orthorhombic LuFeO3 (Pnma), neutral vacancy on the oxygen sublattice (VO) / DFT (r2SCAN) / E_vac (most electronegative element): 5.01 eV / change in net magnetic moment per vacancy: 0.00 Bohr magnetons